Calculated properties

1. a 5-layer stack of InSe in AbbA BccB CaaC AbbA BccB stacking, sites lettered from the bottom, anions in capitals: optB86b-vdW (remark: not checked against measurements) lattice constant a (taken from the isolated layer and kept fixed) 4.022 angstrom, interlayer binding energy per van der Waals gap 18.84 meV/Å^2, potential step ΔV (upper minus lower vacuum) -25.7 mV, 2D sheet polarization normal to the plane (positive toward the top) -0.228 pC/m